formula  space group  case  method  result
hexagonal BaSrMn₂O₆  #187  spins alternating (0001) planes  r²SCAN  largest atomic spin magnetic moment 2.700 Bohr magnetons; energy relative to the FM-initialized state -169.6 meV per Mn atom
B2 nickel monoaluminide  -  -2.4% uniaxial strain along [001]  r²SCAN  DOS near EF (about ±0.2 eV) 0.399 states/eV per atom; mean Fermi velocity ⟨vF⟩ 7.571 10⁵ m/s; applied uniaxial stress (σ > 0 for tension) -2.205 GPa